First-principles data

We ran r2SCAN meta-GGA on CuInSn2 (R3m) and found that its unscreened plasma energy of the conduction electrons is 6.81 eV, its minimum unscreened plasma energy over polarizations is 6.25 eV, its first (lowest) plasmon energy is 12.65 eV, its quasi-static Q_LSPR (−ε1/ε2) at 633 nm is 1.1, its fraction of incident sunlight absorbed by an opaque specimen is 22 % and its visible light transmission (VLT) through a 10 nm film is 18 %.
When AlZnCaSr (No. 216) is calculated with r2SCAN meta-GGA, the unscreened plasma energy of the conduction electrons is 4.94 eV, the first (lowest) plasmon energy is 11.13 eV, the quasi-static Q_LSPR (−ε1/ε2) at 633 nm is 0.09, the fraction of incident sunlight absorbed by an opaque specimen is 36 %, the visible light transmission (VLT) through a 10 nm film is 27 % and the average interband ε₂ between 800 and 2500 nm is 17.
When Pd2PtGe (Fmmm) is calculated with r2SCAN meta-GGA, the unscreened plasma energy of the conduction electrons is 2.36 eV, the minimum unscreened plasma energy over polarizations is 2.16 eV, the first (lowest) plasmon energy is 23.09 eV, the quasi-static Q_LSPR (−ε1/ε2) at 633 nm is 0.04, the fraction of incident sunlight absorbed by an opaque specimen is 39 % and the visible light transmission (VLT) through a 10 nm film is 16 %.
When Tl4As (P4/nbm) is calculated with r²SCAN+rVV10, the unscreened plasma energy of the conduction electrons is 3.70 eV, the minimum unscreened plasma energy over polarizations is 3.01 eV, the first (lowest) plasmon energy is 10.61 eV, the quasi-static Q_LSPR (−ε1/ε2) at 633 nm is 0.14, the fraction of incident sunlight absorbed by an opaque specimen is 38 % and the visible light transmission (VLT) through a 10 nm film is 18 %.
We ran r2SCAN meta-GGA on GaZn2Ag4 (No. 65) and found that its unscreened plasma energy of the conduction electrons is 6.44 eV, its minimum unscreened plasma energy over polarizations is 5.27 eV, its first (lowest) plasmon energy is 9.69 eV, its quasi-static Q_LSPR (−ε1/ε2) at 633 nm is 0.34, its fraction of incident sunlight absorbed by an opaque specimen is 28 % and its visible light transmission (VLT) through a 10 nm film is 21 %.
We ran r2SCAN meta-GGA on Mg2Ni12P7 (P-3) and found that its unscreened plasma energy of the conduction electrons is 2.94 eV, its minimum unscreened plasma energy over polarizations is 2.75 eV, its first (lowest) plasmon energy is 20.11 eV, its quasi-static Q_LSPR (−ε1/ε2) at 633 nm is 0.09, its fraction of incident sunlight absorbed by an opaque specimen is 43 % and its visible light transmission (VLT) through a 10 nm film is 30 %.
When Ga3InZn4La2 (No. 115) is calculated with r2SCAN meta-GGA, the unscreened plasma energy of the conduction electrons is 4.83 eV, the minimum unscreened plasma energy over polarizations is 3.61 eV, the first (lowest) plasmon energy is 13.08 eV, the fraction of incident sunlight absorbed by an opaque specimen is 40 %, the visible light transmission (VLT) through a 10 nm film is 19 % and the width of the hyperbolic frequency range is 0.00 eV.
When Al2PdLaGe (No. 107) is calculated with r2SCAN meta-GGA, the unscreened plasma energy of the conduction electrons is 3.73 eV, the minimum unscreened plasma energy over polarizations is 3.35 eV, the first (lowest) plasmon energy is 14.27 eV, the fraction of incident sunlight absorbed by an opaque specimen is 45 %, the visible light transmission (VLT) through a 10 nm film is 20 % and the width of the hyperbolic frequency range is 0.00 eV.
We ran r2SCAN meta-GGA on SrPd2Ge (P63/mmc) and found that its unscreened plasma energy of the conduction electrons is 6.11 eV, its minimum unscreened plasma energy over polarizations is 2.35 eV, its first (lowest) plasmon energy is 10.88 eV, its quasi-static Q_LSPR (−ε1/ε2) at 633 nm is 0.61, its fraction of incident sunlight absorbed by an opaque specimen is 37 % and its visible light transmission (VLT) through a 10 nm film is 49 %.
When YZrFe4 (F-43m) is calculated with r2SCAN meta-GGA, the unscreened plasma energy of the conduction electrons is 2.91 eV, the first (lowest) plasmon energy is 8.60 eV, the quasi-static Q_LSPR (−ε1/ε2) at 633 nm is 0.18, the fraction of incident sunlight absorbed by an opaque specimen is 41 %, the visible light transmission (VLT) through a 10 nm film is 21 % and the average interband ε₂ between 800 and 2500 nm is 40.
We ran r2SCAN meta-GGA on Sr3Ni6As4P2 (Immm) and found that its unscreened plasma energy of the conduction electrons is 3.36 eV, its minimum unscreened plasma energy over polarizations is 2.24 eV, its first (lowest) plasmon energy is 15.93 eV, its quasi-static Q_LSPR (−ε1/ε2) at 633 nm is 0.28, its fraction of incident sunlight absorbed by an opaque specimen is 45 % and its visible light transmission (VLT) through a 10 nm film is 42 %.
When Ga4Zn5 (No. 139) is calculated with r2SCAN meta-GGA, the unscreened plasma energy of the conduction electrons is 9.59 eV, the minimum unscreened plasma energy over polarizations is 9.04 eV, the first (lowest) plasmon energy is 13.05 eV, the quasi-static Q_LSPR (−ε1/ε2) at 633 nm is 1.5, the fraction of incident sunlight absorbed by an opaque specimen is 13 % and the visible light transmission (VLT) through a 10 nm film is 10 %.
When AgMgCa (No. 63) is calculated with r2SCAN meta-GGA, the unscreened plasma energy of the conduction electrons is 5.42 eV, the minimum unscreened plasma energy over polarizations is 4.59 eV, the first (lowest) plasmon energy is 8.97 eV, the quasi-static Q_LSPR (−ε1/ε2) at 633 nm is 1.6, the fraction of incident sunlight absorbed by an opaque specimen is 22 % and the visible light transmission (VLT) through a 10 nm film is 42 %.
We ran r2SCAN meta-GGA on CoCrGe (No. 194) and found that its unscreened plasma energy of the conduction electrons is 4.42 eV, its minimum unscreened plasma energy over polarizations is 4.15 eV, its first (lowest) plasmon energy is 20.52 eV, its fraction of incident sunlight absorbed by an opaque specimen is 46 %, its visible light transmission (VLT) through a 10 nm film is 29 % and its width of the hyperbolic frequency range is 0.00 eV.
When In5Li2 (No. 127) is calculated with r2SCAN meta-GGA, the unscreened plasma energy of the conduction electrons is 6.77 eV, the minimum unscreened plasma energy over polarizations is 6.46 eV, the first (lowest) plasmon energy is 11.32 eV, the quasi-static Q_LSPR (−ε1/ε2) at 633 nm is 2.2, the fraction of incident sunlight absorbed by an opaque specimen is 12 % and the visible light transmission (VLT) through a 10 nm film is 20 %.
When SnGa2Rh5Ca2 (No. 127) is calculated with r2SCAN meta-GGA, the unscreened plasma energy of the conduction electrons is 2.80 eV, the minimum unscreened plasma energy over polarizations is 2.53 eV, the first (lowest) plasmon energy is 12.53 eV, the quasi-static Q_LSPR (−ε1/ε2) at 633 nm is 0.12, the fraction of incident sunlight absorbed by an opaque specimen is 47 % and the visible light transmission (VLT) through a 10 nm film is 29 %.
When Ni4ScBaP4 (No. 123) is calculated with r2SCAN meta-GGA, the unscreened plasma energy of the conduction electrons is 3.91 eV, the minimum unscreened plasma energy over polarizations is 2.85 eV, the first (lowest) plasmon energy is 16.92 eV, the fraction of incident sunlight absorbed by an opaque specimen is 47 %, the visible light transmission (VLT) through a 10 nm film is 39 % and the width of the hyperbolic frequency range is 0.00 eV.
We ran r2SCAN meta-GGA on GaInIr (No. 189) and found that its unscreened plasma energy of the conduction electrons is 4.71 eV, its minimum unscreened plasma energy over polarizations is 4.49 eV, its first (lowest) plasmon energy is 16.50 eV, its quasi-static Q_LSPR (−ε1/ε2) at 633 nm is 0.24, its fraction of incident sunlight absorbed by an opaque specimen is 36 % and its visible light transmission (VLT) through a 10 nm film is 24 %.
When Rh2AgTe4 (No. 227) is calculated with r²SCAN+rVV10, the unscreened plasma energy of the conduction electrons is 2.69 eV, the first (lowest) plasmon energy is 17.52 eV, the fraction of incident sunlight absorbed by an opaque specimen is 54 %, the visible light transmission (VLT) through a 10 nm film is 27 % and the average interband ε₂ between 800 and 2500 nm is 16.
We ran r2SCAN meta-GGA on CuY5Se4 (No. 12) and found that its unscreened plasma energy of the conduction electrons is 2.15 eV, its minimum unscreened plasma energy over polarizations is 1.87 eV, its first (lowest) plasmon energy is 12.17 eV, its quasi-static Q_LSPR (−ε1/ε2) at 633 nm is 0.34, its fraction of incident sunlight absorbed by an opaque specimen is 52 % and its visible light transmission (VLT) through a 10 nm film is 58 %.
When BiPd6Ba2Te (No. 12) is calculated with r²SCAN+rVV10, the unscreened plasma energy of the conduction electrons is 2.75 eV, the minimum unscreened plasma energy over polarizations is 2.56 eV, the first (lowest) plasmon energy is 21.19 eV, the fraction of incident sunlight absorbed by an opaque specimen is 51 %, the visible light transmission (VLT) through a 10 nm film is 30 % and the width of the hyperbolic frequency range is 0.00 eV.
When Zn2LaAs2 (No. 164) is calculated with r2SCAN meta-GGA, the unscreened plasma energy of the conduction electrons is 3.90 eV, the minimum unscreened plasma energy over polarizations is 1.37 eV, the first (lowest) plasmon energy is 14.18 eV, the fraction of incident sunlight absorbed by an opaque specimen is 56 %, the visible light transmission (VLT) through a 10 nm film is 32 % and the width of the hyperbolic frequency range is 0.60 eV.
When InZn8Ca3 (No. 160) is calculated with r2SCAN meta-GGA, the unscreened plasma energy of the conduction electrons is 4.44 eV, the minimum unscreened plasma energy over polarizations is 4.33 eV, the first (lowest) plasmon energy is 11.71 eV, the quasi-static Q_LSPR (−ε1/ε2) at 633 nm is 1.0, the fraction of incident sunlight absorbed by an opaque specimen is 22 % and the visible light transmission (VLT) through a 10 nm film is 18 %.
We ran r2SCAN meta-GGA on Ni15VSi4 (No. 123) and found that its unscreened plasma energy of the conduction electrons is 1.87 eV, its minimum unscreened plasma energy over polarizations is 1.31 eV, its first (lowest) plasmon energy is 19.52 eV, its quasi-static Q_LSPR (−ε1/ε2) at 633 nm is 0.37, its fraction of incident sunlight absorbed by an opaque specimen is 34 % and its visible light transmission (VLT) through a 10 nm film is 15 %.